Computed values

| compound | space group | method | average volume per atom [Å³/atom] |
|---|---|---|---|
| orthorhombic Co8InGaAl6 | Fmmm | r²SCAN | 12 |